We ran HSE12 on the (110) BiCaO2I surface [#63] (10.5 Å thick film) and found that its calculated minimum vertical band gap is 4.415 eV.
We ran DFT (r2SCAN) on a neutral selenium-on-antimony antisite (site 3 of 4) in a sheet of Bi2Sb4SeTe8 (cell size N_atoms = 30) (remark: doubtful) and found that its total magnetic moment per cell is 0.333 μ_B and its largest atomic spin magnetic moment is 0.069 μ_B.
When Co2VGe [#139] is calculated with hybrid DFT (HSE06), the calculated E_g is 0.00 eV.
We ran DFT (r2SCAN) on a neutral tantalum-on-niobium antisite in Nb2Ta3N5 [#187] (cell size N_atoms = 40) and found that its DOS within ~0.4 eV of E_F is 0.074 states/eV per atom.
When a sulfur atom occupying a bromine lattice site in PdCs2I2Br4 [#139] (site fraction 1/16) is calculated with hybrid DFT (HSE06) (remark: doubtful: it includes the strain energy of another functional's geometry), the energy of substitution is 2.06 eV.
We ran DFT (r2SCAN) on In6Ga12As3Bi2Sb13 [Cm] (close pair) and found that its closest separation of the Bi atom pair is 4.396 Å.
When the (010) Pd2B surface [#58] (7.6 Å thick film) is calculated with DFT (r2SCAN), the surface energy per unit area is 1.71 J m-2.
When Rh8Al7Sb [I4/mmm] (close pair) is calculated with hybrid DFT (HSE06), the DOS within ~0.4 eV of E_F is 0.245 states/eV per atom.
When NiAgSe3 [C2/m] is calculated with DFT (PBEsol), the Debye temperature from elastic constants is 222.9 K.
We ran SevenNet-0 (machine-learned potential) on Pd2AuCu4 [Cmcm] (remark: doubtful: it relaxed to a cell whose proportions differ from the given one's by over 8%) and found that its E_f is -0.08 eV atom⁻¹.
We ran r2SCAN+D3(BJ)-ATM on a sulfur atom occupying a nitrogen lattice site (next to 2 Hf and 4 Zr) in Zr2Hf2N3 [#2] (site fraction 1/12) and found that its energy of substitution is 2.08 eV.
When ZnHg3S4 [#215] is calculated with DFT (r2SCAN), the a is 5.787 Å.
We ran DFT-LDA on the (010) TiSi surface [#63] (14.0 Å thick film) (remark: doubtful: it includes the strain energy of another functional's geometry) and found that its surface energy per unit area is 2.20 J m-2.
When the (101) Al2CuCoRu2 surface [#123] (8.3 Å thick film) is calculated with DFT (PBEsol), the calculated E_g is 0.00 eV.
We ran hybrid DFT (HSE06) on HgZn3SSe3 [Cm] and found that its calculated minimum vertical band gap is 1.540 eV.
We ran DFT (r2SCAN) on a nitrogen atom occupying an oxygen lattice site in rhombohedral double perovskite IrLaBa2O6 (site fraction 1/18) and found that its DOS within ~0.4 eV of E_F is 0.319 states/eV per atom, its spin polarisation near the Fermi level is -39.18 %, its total magnetic moment per cell is 5.553 μ_B and its largest atomic spin magnetic moment is 1.065 μ_B.
When a neutral phosphorus vacancy defect (next to 4 La and 2 Y) in YLaP2 [#123] (cell size N_atoms = 32) is calculated with r2SCAN+SOC, the DOS within ~0.4 eV of E_F is 0.243 states/eV per atom.
We ran hybrid DFT (HSE06) on the (100) Pb4S3Se surface [#11] (7.9 Å thick film) and found that its surface energy per unit area is 0.29 J m-2.
We ran hybrid DFT (HSE06) on an iridium atom occupying a tin lattice site in scrutinyite-type SnO2 (site fraction 1/8) and found that its calculated electronic gap between occupied and empty levels is 2.016 eV, its total magnetic moment per cell is 1 μ_B and its largest atomic spin magnetic moment is 0.590 μ_B.
We ran GAM on In7CdSe8 [#187] (small pair separation) and found that its calculated largest gap near E_F is 0.494 eV and its calculated electronic gap between occupied and empty levels is 0.494 eV.
We ran EV93 on the (110) RhMnHf2 surface [#225] (9.0 Å thick film) and found that its magnetic moment is 0.30 μB/atom.
We ran hybrid DFT (HSE06) on a neutral H interstitial in LaInF6 [Fm-3m] (32-atom cell, from the pure elements) (remark: doubtful: it includes the strain energy of another functional's geometry) and found that its defect formation energy is 2.29 eV.
We ran hybrid DFT (HSE06) on a neutral molybdenum vacancy defect (site 2 of 3) in Mo7W [#166] (cell size N_atoms = 32) (remark: doubtful) and found that its DOS within ~0.4 eV of E_F is 0.449 states/eV per atom.
When a neutral Pt vacancy in WPt4Cu3 [C2/m] (32-atom cell, from the pure elements) is calculated with DFT (r2SCAN), the defect formation energy is 2.27 eV.
We ran DFT-LDA on the (110) full-Heusler AlMn2Ti surface (4.2 Å thick film) (remark: doubtful: it includes the strain energy of another functional's geometry) and found that its surface energy per unit area is 2.54 J m-2.
We ran DFT (PBEsol) on MgNbRuAl [F-43m] and found that its ν_H is 0.310, its v_L (polycrystal) is 6.242 km/s, its transverse acoustic velocity v_T in polycrystalline form is 3.277 km/s and its Debye temperature from elastic constants is 439.6 K.
We ran DFT (r2SCAN) on Zr4CaSr3O12 [#6] and found that its mean atomic volume is 13.7 Å³/atom.
When In2CuAu6 [#136] is calculated with DFT (r2SCAN), the DOS within ~0.4 eV of E_F is 0.241 states/eV per atom.
We ran hybrid DFT (HSE06) on In3Ti4Hf2 [#12] and found that its DOS within ~0.2 eV of E_F is 0.498 states/eV per atom.
We ran mBEEF on Hg3CdSe4 [#215] and found that its calculated E_g is 0.00 eV.
We ran hybrid DFT (HSE06) on Ca2Cu2PAs [P-6m2] and found that its DOS within ~0.4 eV of E_F is 0.058 states/eV per atom.
We ran hybrid DFT (HSE06) on a gallium atom occupying an indium lattice site in In2PdZr [#123] (site fraction 1/16) and found that its DOS within ~0.4 eV of E_F is 0.351 states/eV per atom.